r²SCAN on HSE06 geometries run on rutile GeO2 (space group P42/mnm), vacancy of Ge next to interstitial H, charge -2, spin 1/2, about Cs symmetry, nucleus: Ge with 6 O at 1.76 to 1.97 Å, 1.91 Å from the atom with the most spin finished: CQ(⁷³Ge) = 27.4 MHz, spin density integrated over the atom's Voronoi cell = -0.009 electrons
DD-PBE0 on HSE06 geometries run on alpha-quartz SiO2 (space group P3221), C on Si's site next to Ge on Si's site, charge -1, spin 1/2, about C1 symmetry, nucleus: Ge with 4 O at 1.80 to 2.00 Å, part of the defect and with the most spin (remark: this charge is never the stable one) finished: CQ(⁷³Ge) = 44.9 MHz, spin density integrated over the atom's Voronoi cell = 0.480 electrons